DFT results

According to r2SCAN+U, NiO₁₁P₄ (space group No. 2) has an electron effective mass along b of 3.9 m_0.
At the r2SCAN level, α-O₆P₂Zn shows an electron effective mass m* along a direction tilted 8° from the reciprocal axis a* of 0.47 m_0, an electron effective mass along b of 0.47 m_0 and an effective mass mn* for electrons 8° away from the c axis of 0.49 m_0.
At the r2SCAN level, MoO3 (space group R3c) shows a conduction-band effective mass parallel to the ab plane of 1.7 m_0 and a me* along c of 1.4 m_0.
At the r2SCAN+rVV10 level, Br₂PtTe (space group No. 2) shows an electron effective mass at 20° from [111̄] of 0.20 m_0, an electron effective mass at 22° from [11̄0] of 0.82 m_0 and an effective mass mn* for electrons 19° away from the c axis of 1.6 m_0.
According to r2SCAN, Bi₄O₁₉Ru₆ (space group No. 1) has an electron effective mass at 13° from [111] of 7.2 m_0, an electron effective mass at 9° from [011̄] of 9.5 m_0 and an electron effective mass in a direction tilted 9 degrees from the a axis of 14 m_0.
At the r2SCAN level, SrP6N12H4 (space group Fmm2) shows a me* along c of 0.79 m_0, an electron effective mass along b of 0.82 m_0 and an electron mass parallel to the a-axis of 1.1 m_0.
According to r2SCAN, BaLaAlO4 (space group P21/m) has a me* along c of 0.68 m_0, an electron effective mass along b of 1.2 m_0 and a me* (⊥ bc) of 9.9 m_0.
According to r2SCAN+rVV10, BrCl₁₄P₃ (space group No. 87) has a conduction-band effective mass parallel to the ab plane of 2.2 m_0 and a me* along c of 1.1 m_0.
According to r2SCAN+U+rVV10, BaCl₅KMn (space group No. 15) has an electron effective mass m* along a direction tilted 12° from the reciprocal axis a* of 0.45 m_0, an electron effective mass along b of 0.47 m_0 and an effective mass mn* for electrons 12° away from the c axis of 0.52 m_0.
At the r2SCAN+rVV10 level, Na₂PRbS₄ (space group No. 114) shows a conduction-band effective mass parallel to the ab plane of 0.85 m_0 and a me* along c of 0.54 m_0.
According to r2SCAN+rVV10, C5H8N6O (space group P-1) has an electron effective mass at 5° from [111̄] of 2.3 m_0, an electron effective mass in a direction tilted 27 degrees from the a axis of 3.9 m_0 and an electron effective mass at 13° from [011] of 4.2 m_0.
According to r2SCAN, AsO₅S (space group No. 2) has an effective mass mn* for electrons 8° away from the c axis of 0.30 m_0, an electron effective mass m* along a direction tilted 7° from the reciprocal axis a* of 1.9 m_0 and an effective mass of electrons (12° from the normal to the a–c plane) of 3.5 m_0.
At the r2SCAN+rVV10 level, C20H28Br2N8 (space group P-1) shows an electron effective mass at 22° from [110] of 1.7 m_0 and an electron effective mass at 9° from [11̄0] of 3.2 m_0.
At the r2SCAN+U level, Na4CoTeO6 (space group P2/c) shows an electron effective mass at 8° from [101] of 0.44 m_0, an electron effective mass along b of 0.46 m_0 and an electron effective mass at 6° from [101̄] of 0.47 m_0.
At the r2SCAN level, MgS₅Sr₂Zr (space group No. 36) shows an electron mass parallel to the a-axis of 0.28 m_0, a me* along c of 1.6 m_0 and an electron effective mass along b of 8.6 m_0.
According to r2SCAN, Mg₂SSe (space group No. 122) has a conduction-band effective mass parallel to the ab plane of 0.25 m_0 and a me* along c of 0.25 m_0.
According to r2SCAN+rVV10, PbSnI4 (space group C2/m) has an electron effective mass along b of 0.26 m_0, a me* along c of 0.28 m_0 and a me* (⊥ bc) of 1.4 m_0.
At the r2SCAN level, AsF₆Rb (space group No. 166) shows a conduction-band effective mass parallel to the ab plane of 0.86 m_0 and a me* along c of 1.0 m_0.
At the r2SCAN level, N₄Na₂NpPu (space group No. 10) shows an effective mass mn* for electrons 2° away from the c axis of 0.42 m_0, an electron effective mass along b of 0.87 m_0 and an electron effective mass m* along a direction tilted 2° from the reciprocal axis a* of 12 m_0.
At the r2SCAN+rVV10 level, C₁₂H₁₂ClNO₅ (space group No. 4) shows an electron mass parallel to the a-axis of 4.2 m_0, an electron effective mass along b of 4.4 m_0 and a conduction-band effective mass normal to the (001) plane of 9.7 m_0.
According to r2SCAN, O₂Sr (space group No. 15) has an effective mass mn* for electrons 22° away from the c axis of 0.44 m_0, an electron effective mass m* along a direction tilted 22° from the reciprocal axis a* of 3.3 m_0 and an electron effective mass along b of 4.0 m_0.
According to r2SCAN+U, As₂BaFeO₈ (space group No. 12) has an electron effective mass along b of 11 m_0, an electron effective mass in a direction tilted 16 degrees from the a axis of 12 m_0 and an effective electron mass at 16° to the ab-plane normal of 40 m_0.
According to r2SCAN+U, Cl₂Cs₂I₄U (space group No. 12) has an electron mass parallel to the a-axis of 8.8 m_0 and an electron effective mass along b of 18 m_0.
At the r2SCAN level, KO₉P₃Zn (space group No. 146) shows a conduction-band effective mass parallel to the ab plane of 0.53 m_0 and a me* along c of 0.55 m_0.